Simulation summary

At the rVV10 level, C12F8N4S2 (C2/m) (at 4.5 GPa) (remark: doubtful: the cell may not be fully relaxed) shows a volume of 10.7 Å3/atom.